First-principles data

- Li4Zn(NH2)6 in C2221: r2SCAN rigidity modulus 16.2 GPa, Young's modulus (Y) 39.0 GPa, Poisson's ratio σ 0.21, crystallographic density Dx 1.68 g/cm^3, hydrostatic bulk modulus 21.8 GPa, universal anisotropy 0.21
- ScMgPtIn in F-43m: r2SCAN rigidity modulus 30.0 GPa, Young's modulus (Y) 81.7 GPa, Poisson's ratio σ 0.36, crystallographic density Dx 8.39 g/cm^3, hydrostatic bulk modulus 99.1 GPa, universal anisotropy 4.1
- Sr4PtZn3 in Pmm2: r2SCAN rigidity modulus 14.4 GPa, Young's modulus (Y) 37.3 GPa, Poisson's ratio σ 0.30, crystallographic density Dx 5.15 g/cm^3, hydrostatic bulk modulus 30.5 GPa, universal anisotropy 0.64
- Nb3AsTe3 in P63/m: r2SCAN rigidity modulus 47.7 GPa, Young's modulus (Y) 117 GPa, Poisson's ratio σ 0.23, crystallographic density Dx 7.16 g/cm^3, hydrostatic bulk modulus 71.6 GPa, universal anisotropy 0.27
- V4AgGaC2 in P-6m2: r2SCAN rigidity modulus 97.3 GPa, Young's modulus (Y) 247 GPa, Poisson's ratio σ 0.27, crystallographic density Dx 6.93 g/cm^3, hydrostatic bulk modulus 176 GPa, universal anisotropy 0.36
- La4NS3 in Cmmm: r2SCAN rigidity modulus 49.3 GPa, Young's modulus (Y) 125 GPa, Poisson's ratio σ 0.27, crystallographic density Dx 5.80 g/cm^3, hydrostatic bulk modulus 90.2 GPa, universal anisotropy 1.0
- SrMg2Ag in Cmcm: r2SCAN rigidity modulus 17.3 GPa, Young's modulus (Y) 44.1 GPa, Poisson's ratio σ 0.27, crystallographic density Dx 3.74 g/cm^3, hydrostatic bulk modulus 32.0 GPa, universal anisotropy 0.95
- Sc3Te2Se2 in C2/m: r2SCAN+rVV10 rigidity modulus 37.3 GPa, Young's modulus (Y) 91.8 GPa, Poisson's ratio σ 0.23, crystallographic density Dx 5.19 g/cm^3, hydrostatic bulk modulus 56.7 GPa, universal anisotropy 0.41